We ran OFR2 on HfTi4MoSi4 (space group P4/m, tetragonal) (uniaxial strain ε = +2.4% along [110]) and found that its average DOS within approximately ±0.2 eV of the Fermi level is 0.467 states/eV per atom.

When FePt3 (space group I4/mmm) (+0.75% biaxial strain in the (001) plane) is calculated with HSE12s, the average DOS within approximately ±0.2 eV of the Fermi level is 0.531 states/eV per atom, the spin polarisation of the electronic states near the Fermi level is -48.66 % and the maximum site-projected spin moment is 3.910 μ_B. Measurements on unstrained FePt3 (Cu3Au type, Pm-3m) find an ordered moment of 3.3 μB (for Fe, 0 K, saturation moment).

We ran MS1 on TaPdNi2 (space group P4/mmm, tetragonal) (using the TaFeNi2 cell parameters) and found that its average DOS within approximately ±0.2 eV of the Fermi level is 1.111 states/eV per atom, its mean carrier speed at the Fermi energy is 2.282 10⁵ m/s, its spin polarisation of the electronic states near the Fermi level is 42.74 % and its maximum site-projected spin moment is 0.259 μ_B.

When Ta3Cr2Rh (space group P4/mmm) (on the lattice of Ta3Mo2Rh) is calculated with PBEsol, the average DOS within approximately ±0.2 eV of the Fermi level is 0.785 states/eV per atom.

We ran PBEsol on La2Pt2Pd4B (space group I4/mmm, tetragonal) (-1% biaxial strain parallel to (001)) and found that its average DOS within approximately ±0.2 eV of the Fermi level is 0.410 states/eV per atom, its elastic strain energy is 1.822 meV per atom and its direction-averaged in-plane stress σip (positive for tension) is -2.093 GPa.

We ran MS-B86bl on Pd5Ag2Se (space group I4mm, tetragonal) (using the Pd5Ag2Te cell parameters) and found that its average DOS within approximately ±0.2 eV of the Fermi level is 0.504 states/eV per atom.

When MoFeCo4Al2 (space group R-3m, rhombohedral) is calculated with r2SCAN, the average DOS within approximately ±0.2 eV of the Fermi level is 0.319 states/eV per atom and the maximum site-projected spin moment is 3.001 μ_B.

We ran revTPSS on Sr2RhCdN (space group P4/mmm, tetragonal) (uniaxial strain ε = +1% along [001]) and found that its average DOS within approximately ±0.2 eV of the Fermi level is 0.407 states/eV per atom.